Within PBEsol, the (111) Co3Cu surface (Pm-3m) (8.2 Å thick film) is found to have a magnetic moment of 1.31 μB per atom.
Within r2SCAN, WIrO4 (P21/c) is found to have a volume of 11.0 Å³ per atom.
A neutral Ca monovacancy (VCa) in calcium fluoride (I4/mmm) (biaxially strained by +1% in the (001) plane, cell of 24 atoms) was studied in PBE, where its net spin moment of the cell equals 2 μB and its largest spin moment on one atom equals 0.176 μB.
Within HSE06, HfSnSi2O8 (P1) is found to have a calculated band gap of 5.08 eV.